{"compound": "Si vacancy near the SiO2 interface on both polar faces of 4H-SiC (model 4)", "system": "6.4 Å into the 4H-SiC from interface 2, the C face, (000-1), of 4H-SiC against SiO2, at a site bonded to 4 C", "method": "HSE06 hybrid DFT", "remark": "one site in one model; this method missed its lab check", "C-13 Fermi contact hyperfine constant A_iso of the most spin-polarized atom, charge state -1 [MHz]": 47.3}